Cd<sub>2</sub>Hg<sub>4</sub>STe<sub>5</sub> (space group P3m1, trigonal) (+1.5% uniaxial strain along [1-100], other dimensions held) was studied in r2SCAN+SOC, where its energy relative to the unstrained cell equals 1.476 meV/atom and its uniaxial stress, positive in tension equals 0.928 GPa.